[r2SCAN] Ba₆Sn₅O₁₆ (001) surface (I4/mmm, tetragonal): ionization potential = 3.93 eV
[r2SCAN] Cd₁₆PdTe₁₅ (I4̄3m, cubic): volume = 34.8 Å³ per atom